Calculated properties

scalar-relativistic ωB97M-V gives an isolated neutral Ge–Re atom pair (classical trajectories on the repulsive branch of the lowest potential curve found, at the stated c.m. energy) (remark: not checked against measurements) a momentum-transfer cross section at 100 eV of 4.63 Å², a momentum-transfer cross section at 300 eV of 2.96 Å², a momentum-transfer cross section at 1000 eV of 1.68 Å² and a momentum-transfer cross section at 3000 eV of 0.945 Å².

scalar-relativistic r2SCAN predicts that an isolated neutral P–As atom pair (classical trajectories on the repulsive branch of the lowest potential curve found, at the stated c.m. energy) (remark: not checked against measurements) has a momentum-transfer cross section at 100 eV of 3.42 Å², a momentum-transfer cross section at 300 eV of 1.97 Å², a momentum-transfer cross section at 1000 eV of 1.00 Å² and a momentum-transfer cross section at 3000 eV of 0.467 Å².

scalar-relativistic r2SCAN gives an isolated neutral Ga–Tc atom pair (classical trajectories on the repulsive branch of the lowest potential curve found, at the stated c.m. energy) (remark: not checked against measurements) a momentum-transfer cross section at 100 eV of 4.24 Å², a momentum-transfer cross section at 300 eV of 2.64 Å², a momentum-transfer cross section at 1000 eV of 1.44 Å² and a momentum-transfer cross section at 3000 eV of 0.784 Å².

scalar-relativistic ωB97M-V predicts that an isolated neutral Be–Mg atom pair (classical trajectories on the repulsive branch of the lowest potential curve found, at the stated c.m. energy) (remark: not checked against measurements) has a momentum-transfer cross section at 100 eV of 1.47 Å², a momentum-transfer cross section at 300 eV of 0.702 Å², a momentum-transfer cross section at 1000 eV of 0.245 Å² and a momentum-transfer cross section at 3000 eV of 0.0764 Å².

scalar-relativistic r2SCAN gives an isolated neutral Sb–Hg atom pair (classical trajectories on the repulsive branch of the lowest potential curve found, at the stated c.m. energy) (remark: not checked against measurements) a momentum-transfer cross section at 100 eV of 5.86 Å², a momentum-transfer cross section at 300 eV of 3.90 Å², a momentum-transfer cross section at 1000 eV of 2.26 Å² and a momentum-transfer cross section at 3000 eV of 1.27 Å².

scalar-relativistic Hartree-Fock predicts that an isolated pair of neutral F and Mo atoms (lowest electronic state found, classical scattering by the repulsive part of the potential, by centre-of-mass energy) (remark: not checked against measurements) has a momentum-transfer cross section at 100 eV of 2.74 Å², a momentum-transfer cross section at 300 eV of 1.65 Å², a momentum-transfer cross section at 1000 eV of 0.853 Å² and a momentum-transfer cross section at 3000 eV of 0.389 Å².

scalar-relativistic CCSD(T) predicts that an isolated neutral Fe–Tc atom pair (classical trajectories on the repulsive branch of the lowest potential curve found, at the stated c.m. energy) (remark: not checked against measurements; less sure, as one determinant describes the pair poorly) has a momentum-transfer cross section at 100 eV of 3.57 Å², a momentum-transfer cross section at 300 eV of 2.34 Å², a momentum-transfer cross section at 1000 eV of 1.36 Å² and a momentum-transfer cross section at 3000 eV of 0.723 Å².

scalar-relativistic ωB97M-V gives an isolated neutral Ge–Y atom pair (classical trajectories on the repulsive branch of the lowest potential curve found, at the stated c.m. energy) (remark: not checked against measurements) a momentum-transfer cross section at 100 eV of 4.43 Å², a momentum-transfer cross section at 300 eV of 2.69 Å², a momentum-transfer cross section at 1000 eV of 1.44 Å² and a momentum-transfer cross section at 3000 eV of 0.766 Å².